## wurtzite GaN [P63mc], Mn on Ga's site next to interstitial H, charge 0, spin 5/2, about C3v symmetry, nucleus: Ga with 4 N at 1.93 to 2.00 Å, 2.73 Å from the atom with the most spin, mean of 3 alike
r2SCAN on HSE06 geometries results
remark: the isotropic part lacks core polarization; in a test radical the isotropic part was over 25% off the all-electron value
Fermi contact term for ⁶⁹Ga: 2.28 MHz
axial hyperfine coupling constant b of ⁶⁹Ga (with A∥ = a + 2b): 0.59 MHz